{"formula": "clean (1̄11)-oriented monoclinic HfO₂ surface", "case": "C atom (in C6H4N3; bonded to N and 2 C; one of 2 alike) of reacted benzotriazole (split into C6H4N3 (on Hf) and H (on O)), surface concentration Γ = 0.76 nm⁻²", "xc": "r2SCAN ΔSCF on r2SCAN+rVV10 geometries", "remark": "not checked against measurements; other products may be lower", "core-level C 1s binding-energy shift (relative to C bonded to N and 2 C in gaseous benzotriazole, a mean over 2 such atoms) [eV]": -1.23, "initial-state part of the C 1s shift (relative to C bonded to N and 2 C in gaseous benzotriazole, a mean over 2 such atoms) [eV]": -0.07, "final-state (screening) part of the C 1s shift (relative to C bonded to N and 2 C in gaseous benzotriazole, a mean over 2 such atoms) [eV]": -1.16}
{"formula": "α-cristobalite SiO₂(101) surface with 4.9 OCH₃ groups per nm²", "case": "C atom (in C3H9Si; bonded to 3 H and Si; one of 3 alike) of reacted SiMe3(NMe2) (split into C3H9Si (on O) and C3H9N (with CH3 from the slab, with no bond to the surface)), surface concentration Γ = 0.61 nm⁻²", "xc": "PBEsol ΔSCF on r2SCAN+rVV10 geometries", "remark": "not checked against measurements; other products may be lower", "core-level C 1s binding-energy shift (relative to C bonded to 3 H and Si in gaseous SiMe3(NMe2)) [eV]": -1.03}